Computed values

| Formula | Space group | Theory | Result |
|---|---|---|---|
| V3As2 | C2/m | r2SCAN meta-GGA | DOS(EF) 0.46 per eV per atom |
| Sr₅Fe₄MoO₁₅ | #12 | r²SCAN+U | zz component of the Mo electric-field-gradient tensor in its principal axis system -1.47 ×10²¹ V/m²; EFG asymmetry (Mo) 0.21; absolute value of eQV_zz/h at the molybdenum nucleus 0.781 MHz; highest NQR transition frequency for Mo 0.232 MHz |
| Hf₂ON₂ | #12 | HSE06 hybrid DFT | theoretical bandgap 2.86 eV |
| MgZrTi | #129 | r2SCAN meta-GGA | reflection dip wavelength λ_dip 480 nm; minimum reflectance of the dip 60 % |
| BeVF₄ | #63 | HSE06 hybrid DFT | theoretical bandgap 4.63 eV |
| SrCo(SO4)2 | R-3 | r²SCAN+U | elastic stiffness C15 1.1 GPa |
| Sr₃Ag₂In | #123 | r2SCAN meta-GGA | reflection dip wavelength λ_dip 650 nm; minimum reflectance of the dip 44 % |
| Hf2TaB6 | P6/mmm | r2SCAN meta-GGA | imaginary part of the dielectric constant due to interband transitions at 0.5 eV 24; imaginary part of the dielectric constant due to interband transitions at 0.75 eV 27; imaginary part of the dielectric constant due to interband transitions at 1 eV 21; imaginary part of the dielectric constant due to interband transitions at 1.25 eV 17; imaginary part of the dielectric constant due to interband transitions at 1.5 eV 16; imaginary part of the dielectric constant due to interband transitions at 2 eV 12 |
| LiPbVO₅ | #15 | r2SCAN meta-GGA | hole effective mass at 18° from the c axis 3.5 m₀; m* of holes at 18° from the normal to (100) 7.7 m₀; hole effective mass along b 11 m₀ |
| Cu₃NbTeSe₃ | #160 | GW (G₀W₀@r²SCAN) | quasi-particle pole strength at the valence band top 0.73; quasiparticle residue at the bottom of the conduction band 0.74 |
| Ca₈Al₂Si | #71 | r2SCAN meta-GGA | average QTAIM charge of Ca 1.17 e; average QTAIM charge of Al -3.15 e; average QTAIM charge of Si -3.05 e |
| Y₄AlSe₃ | #65 | r²SCAN+rVV10 | plasma energy 3.57 eV; √⟨v_F²⟩ 5.80 ×10⁵ m/s; product of electrical resistivity ρ and carrier mean free path λ 24.0 ×10⁻¹⁶ Ω m²; smallest principal plasma frequency 3.28 eV; maximum plasma frequency 4.05 eV; ρ0λ along the best axis 20.7 ×10⁻¹⁶ Ω m² |